C2H6Hg in P21/c, monoclinic, P = 1 GPa
functional: r2SCAN+rVV10
harmonic average of the effective mass of holes over crystal directions: 1.672 m_e